Computed values

Compound & Space group & System & Method & Calculated band gap [eV] \\
\hline
AuSn4InSb4 & P2 & at 1.5 GPa & HSE & 0.00 \\
orthorhombic BeLi2SiTe4 & #42 & - & HSE12s & 1.47 \\